First-principles data

## AgZnGaTe3 (Cm, monoclinic)
DFT (r2SCAN) results
remark: doubtful
harmonic mean of the directional hole effective masses: 0.185 m₀

## Au4In4Te7Se (Cm, monoclinic)
DFT (LDA) results
harmonic mean of the directional hole effective masses: 0.425 m₀

## Lu8O8H5F3 (R3m, rhombohedral)
hybrid DFT (HSE06) results
harmonic mean of the directional hole effective masses: 2.018 m₀
E_mix (ref. LuOF and LuOH, both R-3m): 11.13 meV atom⁻¹

## Cu2MgZnP4O14 (C2, monoclinic)
BEEF-vdW results
remark: doubtful: the gap is so narrow that the bands may be inverted
harmonic mean of the directional hole effective masses: 2.035 m₀

## Rb2TeBr4I2 (I4/m, tetragonal)
hybrid DFT (HSE06) results
harmonic mean of the directional hole effective masses: 1.184 m₀

## cesium dibromoiodide (R-3m, rhombohedral)
hybrid DFT (HSE06) results
remark: doubtful
harmonic mean of the directional hole effective masses: 1.608 m₀

## Li2MgZrSe4 (P2/m)
DFT (PBEsol) results
harmonic mean of the directional hole effective masses: 0.386 m₀
VRH shear modulus G: 30.17 GPa
aggregate Young's modulus Y (VRH): 74.91 GPa
νH: 0.241
longitudinal sound velocity vl (polycrystalline): 4.376 km s⁻¹
polycrystalline shear wave velocity: 2.555 km s⁻¹

## In4P3As (P3m1, trigonal)
SOGGA results
remark: doubtful: the gap is so narrow that the bands may be inverted
harmonic mean of the directional hole effective masses: 0.077 m₀

## Cu2HgSiS2Se2 (Fmm2, orthorhombic)
r²SCAN+SOC results
harmonic mean of the directional hole effective masses: 0.402 m₀

## BaSrMgAs2 (Cmc21, orthorhombic)
r²SCAN+SOC results
harmonic mean of the directional hole effective masses: 0.438 m₀

## ScIn2AlGaN5 (Cm)
optB86b-vdW results
remark: doubtful
harmonic mean of the directional hole effective masses: 0.617 m₀

## CdAlCl4 (P-1, triclinic)
HSE06+D3 results
remark: doubtful
harmonic mean of the directional hole effective masses: 3.089 m₀

## Cu2In2SeS3 (C2, monoclinic)
hybrid DFT (HSE06) results
harmonic mean of the directional hole effective masses: 0.413 m₀
E_mix (ref. CuInSe2 and CuInS2, both I-42d): 3.328 meV atom⁻¹

## Ta3NbO10 (Pm, monoclinic)
DFT (r2SCAN) results
remark: doubtful
harmonic mean of the directional hole effective masses: 4.668 m₀

## MnPdO4 (C2/m, monoclinic), ultrathin sheet, 1 monolayer
DFT (r2SCAN) results
remark: not the ground state; doubtful
harmonic mean of the directional hole effective masses: 3.333 m₀

## BeGeSb2 (I-42d)
DFT (r2SCAN) results
remark: doubtful: the gap is so narrow that the bands may be inverted
harmonic mean of the directional hole effective masses: 0.139 m₀

## Cs4TeHI (I4mm, tetragonal)
MS1 results
harmonic mean of the directional hole effective masses: 1.598 m₀

## MgHg2ZnSe4 (I-42m, tetragonal)
DFT (PBEsol) results
remark: doubtful: the gap is so narrow that the bands may be inverted
harmonic mean of the directional hole effective masses: 0.082 m₀

## W2RuSe4 (P-1, triclinic)
DFT (r2SCAN) results
harmonic mean of the directional hole effective masses: 0.790 m₀

## Na6AsPS8 (Pm, monoclinic)
N12 results
remark: doubtful
harmonic mean of the directional hole effective masses: 5.306 m₀

## AlIn3O4 (Amm2, orthorhombic)
hybrid DFT (HSE06) results
remark: doubtful
harmonic mean of the directional hole effective masses: 0.859 m₀

## In2SeS (Imm2, orthorhombic), ultrathin sheet, number of layers: 2
r²SCAN+D3(BJ) results
remark: doubtful
harmonic mean of the directional hole effective masses: 4.267 m₀

## PbAt2 (P63mc, hexagonal), ultrathin sheet, 1 monolayer
rVV10 results
harmonic mean of the directional hole effective masses: 1.036 m₀

## AgP3O8 (C2/m)
mBEEF results
remark: doubtful
harmonic mean of the directional hole effective masses: 5.741 m₀

## HfTi2SiO8 (Cmm2, orthorhombic)
DFT (r2SCAN) results
harmonic mean of the directional hole effective masses: 2.186 m₀

## ZnAs2F12 (P-1)
DFT (LDA) results
remark: doubtful
harmonic mean of the directional hole effective masses: 7.825 m₀

## Ga5BN6 (P-62m, hexagonal)
GLLB-SC results
harmonic mean of the directional hole effective masses: 2.001 m₀

## RbTlI2 (R3m, rhombohedral)
DFT (r2SCAN) results
harmonic mean of the directional hole effective masses: 1.746 m₀

## cadmium metaniobate (Amm2, orthorhombic)
DFT (r2SCAN) results
remark: doubtful
harmonic mean of the directional hole effective masses: 2.695 m₀

## CsPb2F5 (I4/mmm, tetragonal)
DFT (LDA) results
harmonic mean of the directional hole effective masses: 0.790 m₀

## Bi2PoSe2 (R3m)
r²SCAN+rVV10 results
harmonic mean of the directional hole effective masses: 0.322 m₀

## CoI3 (R-3, rhombohedral), ultrathin sheet, number of layers: 3
r²SCAN+rVV10 results
harmonic mean of the directional hole effective masses: 0.659 m₀